DFT results

Li4 O4 W1 [I4/m] | GGA-PBE | formation enthalpy -2.0 eV/atom
GeSc2Se2Te2 [I-4m2], -1.6% biaxial strain in the (001) plane | PET-OMat-S (machine-learned potential) | strain energy per atom 6.329 meV per atom | avg. in-plane stress (+ = tension) -2.453 GPa